* Mn2Pd6Sb (C2/m): r²SCAN mean Mn Bader volume 11.1 Å^3, mean Pd Bader volume 16.6 Å^3, mean Sb Bader volume 18.3 Å^3
* pyrite-type SiP2 (Pa-3): r²SCAN bulk modulus K 120 GPa; vs observed: SiP2 (phase not stated): bulk modulus = 128.4 GPa (298 K)
* As1 K1 O5 Pu1 (C2/c): r²SCAN net magnetic moment μ 0.50 μ_B/atom
* As1 Ca1 F1 Ru1 (P4/nmm): r²SCAN electronic density of states at the Fermi level N(EF) 0.22 per eV per atom
* C14H14MnN10 (P21/c): r²SCAN Néel point 68 K, mean-field ordering temperature 164 K, Curie–Weiss θ -167 K, magnon band width 17 meV, maximum magnon velocity 11 km/s, min. magnon speed 0.20 km/s
* Cu1 F6 Sn1 (P-1): r²SCAN elastic stiffness C24 -10.8 GPa, elastic stiffness C25 1.1 GPa, elastic stiffness C26 -4.9 GPa, elastic stiffness C34 13.5 GPa, elastic stiffness C35 -5.7 GPa, elastic stiffness C36 -5.1 GPa
* Ba2 Mg12 Si7 (P-6): r²SCAN mean Bader charge on barium atoms 1.20 e, mean Bader charge on magnesium atoms 1.53 e, mean Bader charge on silicon atoms -2.97 e
* Nb5 W2 (I4/mmm): r²SCAN CIE 1976 lightness 81, a* 1, color parameter b* 1, CIELAB chroma C* 1